Simulation summary

With r2SCAN on HSE06 geometries, we obtain for the point defect O<sub>i</sub> in low quartz (SiO<sub>2</sub>) (charge +1, spin 1/2, about C1 symmetry, nucleus: O with 2 Si at 1.58 to 1.64 Å, 3.34 Å from the atom with the most spin) a ¹⁷O quadrupole coupling constant of -5.23 MHz and a local spin population from Voronoi analysis of 0.022 electrons.
Calculations on the point defect Ta<sub>i</sub> in baddeleyite-type HfO<sub>2</sub> (charge +2, spin 1/2, about C1 symmetry, nucleus: O with 4 Hf at 2.13 to 2.25 Å, 3.37 Å from the atom with the most spin) with r2SCAN on HSE06 geometries yield a ¹⁷O quadrupole coupling constant of -0.91 MHz and a local spin population from Voronoi analysis of 0.035 electrons.